Calculated properties

crystal; symmetry; system; theory; remark; formation energy [eV/atom]
BaSrO4; P4/mmm; 1 + 1 superlattice; DFT (PBE); -; -1.9
MoWB4; P-6m2; 2 + 2 superlattice; r2SCAN meta-GGA; doubtful: it includes the strain energy of another functional's geometry; -0.4
trigonal Hf2ZrCB2; P3m1, No. 156; -; PET-OMat-S (machine-learned potential); -; -0.6
orthorhombic Cs2IBr; Pmma, No. 51; 2/2 superlattice; PET-OMat-S (machine-learned potential); -; -1.8
rhombohedral PbSnSeTe; R3m, No. 160; -; DFT (PBE); -; -0.4
monoclinic PdNiGeSi; Pm, No. 6; -; MACE-MPA-0 (machine-learned potential); -; -0.4
trigonal TaVCN; P3m1, No. 156; -; DFT (PBE); -; -0.6
tetragonal Cd4S2TeSe; P-4m2, No. 115; 3/3 superlattice; PBE+D3(BJ); doubtful: it includes the strain energy of another functional's geometry; -0.5